First-principles data

We ran r2SCAN on F at a vacancy trap on the C sublattice of trigonal ditantalum carbide (P-3m1, no. 164) (F adjacent to 6 Ta) and found that its nearest F–Ta separation is 2.34 angstrom and its F offset from the closest perfect-lattice C position (a vacancy) is 0.00 angstrom.